Simulation summary

| formula | system | theory | intrinsic atomic orbital charge on Ru [e] | mean intrinsic atomic orbital charge per malonate ligand [e] | spin population on Ru |
|---|---|---|---|---|---|
| Ru(C₃H₂O₄)₃³⁻ ion in water solution | octahedral, doublet, ligand bound by 6 carboxyl O; ligand, in any protonation state: malonate | ωB97M-V/SMD//B3LYP-D4 with no outer waters | 1.31 | -1.44 | 0.91 |